DFT results

r²SCAN gives Mg on Al's site next to interstitial H in wurtzite AlN [P63mc] a pair binding energy (positive = bound) for (Mg_Al-H_i)^+ formed from Mg_Al^0 + H_i^+ of 0.65 eV, a pair binding energy (positive = bound) for (Mg_Al-H_i)^0 formed from Mg_Al^- + H_i^+ of 1.14 eV and a pair binding energy (positive = bound) for (Mg_Al-H_i)^2- formed from Mg_Al^- + H_i^- of -0.40 eV.

r2SCAN with HSE06 band edges predicts that interstitial H in Zn3BeSe4 [I-42m] (in the growth that favours it most) has a formation energy at the VBM for charge state +1 of 0.90 eV and a formation energy at the VBM for charge state -1 of 3.92 eV.

r²SCAN gives the Ru2MnAl(111) surface [Fm-3m, #225] (half a layer of Mn termination above Ru) a surface energy σ of 3.00 J m⁻².

r²SCAN gives a nearest-neighbor Si_Ga–V_N pair in wurtzite gallium nitride a metastable (3+/2+) thermodynamic transition level above the valence band edge of -0.38 eV.